Formula & Method & Smallest cross-interface atomic separation [angstrom] & Interface dipole [eV] \\
\hline
Fm-3m Cu(110) on Fm-3m Rb2SnCl6(111), fit 3 & r²SCAN+rVV10 & 2.20 & 0.438 \\